r2SCAN predicts that a two-dimensional structure of ZnTeMoO6 has a VBM depth below vacuum of 8.1 eV.
PBE+D3(BJ) predicts that BiTaC2 in P3m1 (fixed BiVC2 cell) has a DOS near EF (about ±0.4 eV) of 0.339 states/eV per atom.
PET-OMat-S (machine-learned potential) predicts that titanium orthosilicate in Cmmm (remark: without LO-TO splitting) has a highest phonon wavenumber at q = 0 (without LO–TO splitting) of 829 cm-1.
PBE gives ordered Mg0.25Zn0.75O in P3m1 (biaxially strained by +2.4% in the (0001) plane) an elastic strain energy of 8.554 meV per atom and an avg. in-plane stress (+ = tension) of 4.550 GPa.